Crystal & Space group & Case & Functional & Volume [Å^3/atom] \\
\hline
potassium strontium bismuth iodide (KSrBiI$_6$) & #149 & - & WC & 47.4 \\
Ti$_3$Ge$_2$Si$_4$ & #21 & - & r²SCAN & 14.6 \\
B$_2$NP & #115 & at a pressure of 2 GPa & LDA & 8.4 \\
Sr-Pt-Zn compound SrPtZn$_2$ & #166 & - & r²SCAN & 22.0 \\